DFT results

Q: What does RPBE on rescaled r2SCAN geometries give for a free-standing 0.41 nm diameter [001] nanowire of HfSi2 [Cmcm] (3 atoms per repeat, as HfSi2, 300 K, current along the wire) (remark: not checked against measurements; functionals differ widely on its moments; another spin state competes)?
A: The conductance in the ballistic limit is 2.17 G₀, the specific ballistic conductance Gb/A is 1.23 ×10¹⁵ S/m², the Sharvin conductance per unit area relative to the bulk value is 2.88, the conductivity relative to bulk at the same constant relaxation time is 1.87 and the relative contribution of the majority spin channel to the total ballistic conductance is 54 %.

Task: estimate the PBEsol + non-self-consistent spin-orbit coupling on rescaled r2SCAN geometries result for a freestanding [100]-oriented nanowire, 0.81 nm in diameter, of tetragonal zirconium trialuminide [I4/mmm] (D023 structure, 12 atoms per repeat, as Al9Zr3, 300 K, current along the wire) (remark: not checked against measurements; functionals differ widely on its moments; its moments gain little, and may vanish with more k-points).
Answer: conductance in the ballistic limit 4.63 G₀, specific ballistic conductance Gb/A 0.698 ×10¹⁵ S/m², Sharvin conductance per unit area relative to the bulk value 1.58 and conductivity relative to bulk at the same constant relaxation time 0.732

Task: estimate the RPBE on rescaled r2SCAN geometries result for a freestanding [110]-oriented nanowire, 0.48 nm in diameter, of cubic osmium monosilicide [Pm-3m] (6 atoms per repeat, as Os3Si3, 300 K, current along the wire) (remark: not checked against measurements; partly reconstructed from the ideal cut; gapped, so only thermal carriers conduct and the value is very unsure).
Answer: conductance in the ballistic limit 0.512 G₀, specific ballistic conductance Gb/A 0.212 ×10¹⁵ S/m², Sharvin conductance per unit area relative to the bulk value 0.441 and conductivity relative to bulk at the same constant relaxation time 0.0716